[r2SCAN] orthorhombic MnFe4 (space group Fmmm), (102) face: work function = 3.78 eV
[HSE06] cubic ErFeF6 (space group Fm-3m) (remark: 4f levels left out): calculated band gap = 5.31 eV
[r2SCAN] monoclinic LaZnAl (space group C2/m): formation energy = -0.48 eV/atom
[r2SCAN] cubic Ru2MnAl (space group Fm-3m), (331) face: work function = 4.47 eV